DFT results

Ir(111)/Ru(0001) (coherent interface, interfacial solute: Cl), one solute atom per 0.77 nm², matched at 1:1 surface cells, rotated by 0°, Ru strained by 0.5% and 0.5% by r²SCAN (remark: not checked against measurements; an idealized interface, with no sites tried inside the Ru; the conductor would break within itself first) -> energy change on moving the solute from a substitutional site in bulk iridium to the ruthenium fracture surface (negative if bound) -7.07 eV
otherwise uncovered silicon (001) surface with 2×1 periodicity, reaction In(CH3)2* → InCH3* + CH3* (decomposition of an adsorbed fragment; the group's CH3 moves to a surface Si atom that is three or more bonds from its site, and its In atom bonds to a surface Si atom that is two bonds from its site) at the two atoms of one dimer (Si-In(CH3)2 and Si-CH3), 2.36 nm² cell by RPBE//r2SCAN+rVV10 (remark: not checked against measurements; the surface rearranged as it relaxed) -> ΔE$_r$ to the product at the lowest-energy site found -1.63 eV
O at the grain boundary of a Σ5 (001) twist bicrystal of fcc Rh, substituting for Rh, 2.77 solute atoms per nm² by PBEsol + Landauer transport (remark: the same calculation in r2SCAN missed its lab check on pure metals' clean boundaries; the solute changed the boundary's structure; may not be converged) -> segregation-induced change in GB specific resistance 0.093 fΩ m², RA product 0.514 fΩ m², mean probability of electron backscattering at the interface 54.8 %, Landauer G/A 1.067 ×10¹⁵ S/m²
reaction Ru(cod)(CO)3(g) → Ru(s) + 13/2 C(s) + 3/2 CO2(g) + 3 CH4(g), cod: 1,5-cyclooctadiene by RPBE//rev-vdW-DF2 (remark: this method missed its lab check, putting depositions too far uphill) -> reaction energy (electronic) -4.09 eV, Gibbs free energy change at 200 °C for gaseous reactants and products each at 1 bar -6.34 eV, Gibbs free energy change at 300 °C for gaseous reactants and products each at 1 bar -6.77 eV, Gibbs free energy change at 400 °C for gaseous reactants and products each at 1 bar -7.18 eV
non-crystalline Al$_2$O$_3$ with 7.2 surface OH groups per square nanometer, MoO2Cl2 adsorbed on a full inhibitor layer of benzotriazole (bound by benzotriazole + OH* → C6H4N3* + H2O; 3.6 per nm²), less one molecule per cell,, 1.11 nm² cell, gas at 10 Pa by transition-state theory on ωB97M-V//r2SCAN+rVV10 (remark: not checked against measurements; one patch of a glass that a learned potential made; the slab has a lower form; with estimated vibrations) -> log₁₀ of the equilibrium fractional surface coverage of the undissociated molecule at 400 °C, reactions excluded -4.7
amorphous InGaZnO4 (cooled at 270 K/ps), O atom (bonded to 1 In, 1 Ga and 1 Zn; 3.32 Å from the defect) at an O vacancy (charge 0; the missing O was bonded to 2 In and 1 Zn; nearest metals Zn at 1.7 Å, In at 1.8 Å, In at 2.3 Å, Ga at 3.2 Å and Ga at 3.2 Å) by HSE06 on r2SCAN geometries (remark: such values missed their lab check; a learned potential made the glass) -> ¹⁷O quadrupolar coupling constant C_Q 4.72 MHz
alpha-quartz SiO$_2$, point defect Cu$_{Si}$, net spin 4 μB at charge +1 and 3 μB at charge 0 by HISS (remark: the same atoms are lower as another defect; a lower electronic state was found; the carrier changes its orbital on the way; from an extrapolated curve; such barriers missed their lab check, and real ones can be far lower) -> classical hole trapping barrier from configuration-coordinate potential energy curves, defect charge 0 before capture 0.00 eV
gas-phase dissociation Co(CO)(NO)(NCMe)⁻ → Co(CO)(NCMe)⁻ + NO, NCMe: acetonitrile by ωB97M-V//ωB97X-D3(BJ) (remark: not checked against measurements; spin-contaminated; a ground state's spin is unsure; the ion is at best metastable) -> 0 K dissociation energy 1.40 eV
tetragonal BaAl$_2$Si$_2$ (space group I4/mmm), r2SCAN structure by PBEsol + Boltzmann transport with a constant mean free path (remark: the same calculation in r2SCAN missed its lab check) -> 1/(e·abs(mean R$_H$)) at 295 K 0.762 ×10²² cm⁻³, μ$_H$/λ at 295 K (mean free path λ in nm) 2.57 cm²/(V s)
Si–N bond-breaking reaction between OH⁻ and a cluster mimicking silicon nitride (Si(NH$_2$)$_2$F-NH$_2$) under aqueous conditions, 3 further explicit waters, etchant at 1 mol/L, associative path by ωB97M-V/SMD//B3LYP-D4 (remark: this method missed its lab check; ωB97M-V's Si-N barriers are far below those from measured etch rates) -> Gibbs free energy barrier at 25 °C (largest rise from the reactants or any preceding minimum) 63.8 kJ mol⁻¹, decadic logarithm of the Eyring–Polanyi rate per bond in s⁻¹ at 25 °C with etchant at 1 mol dm⁻³ 1.6, base-10 logarithm of the second-order rate constant per bond in L/(mol·s) from the Eyring equation at 25 °C and infinite dilution 1.6
silyl-transfer reaction HfF$_4$ + Si$_2$H$_6$ → Hf(SiH$_3$)F$_3$ + SiH$_3$F in the gas phase by ωB97X-D3(BJ) -> entropy of activation at 298 K and 1 bar (singlet pathway, from separated reactants) -152.6 J/(mol K), zero-point vibrational energy contribution to the enthalpy of activation from separated reactants along the singlet path 6.1 kJ mol⁻¹
amorphous 3:1:1 indium-gallium-zinc oxide, O atom (bonded to 1 In, 1 Ga and 1 Zn; 3.30 Å from the defect) at an O vacancy holding one H (charge -1; as H on metal; the missing O was bonded to 2 In and 2 Zn; nearest metals Zn at 2.0 Å, In at 2.3 Å, In at 2.4 Å, Ga at 2.5 Å and Zn at 2.6 Å) by HSE06 on r2SCAN geometries (remark: such values missed their lab check; a learned potential made the glass; it may ionize in a larger cell; metals trap two of the electrons, and in HSE06 such forms are almost never as stable as charge +1) -> ¹⁷O quadrupolar coupling constant C_Q 4.36 MHz
amorphous AlN, reaction Al-N + H2O → Al-OH + H-N of one molecule with one Al-N bond, mean over 2 typical bonds by r2SCAN+rVV10 (remark: this method missed its lab check on reaction energies; a learned potential made the glass; the search is unsure in glasses with a metal; many such bonds gave no path; at some sites the attacked bond doesn't fully break) -> product-state energy with the free molecule plus empty glass as the zero of energy (negative = more stable) 0.90 eV
pair of neutral Ga and Sr atoms in vacuum, lowest electronic state found, classical scattering by the repulsive part of the potential, Ga striking Sr at rest, by laboratory energy by scalar-relativistic r2SCAN (remark: not checked against measurements) -> S$_n$ at 180 eV 381 eV Å², S$_n$ at 539 eV 685 eV Å², S$_n$ at 1796 eV 1250 eV Å², S$_n$ at 5387 eV 1980 eV Å²
electron-impact ion-pair formation from gas-phase POBr$_3$ giving POBr$_2$⁺ and Br⁻ by r2SCAN-D4//ωB97X-D3(BJ) (remark: not checked against measurements) -> thermodynamic threshold energy at 0 K 8.13 eV
orthorhombic Ca$_5$Ir (space group Pnma), r2SCAN structure, axes c < a < b by PBEsol -> ballistic conductance per unit area across the (111) plane 0.238 ×10¹⁵ S/m²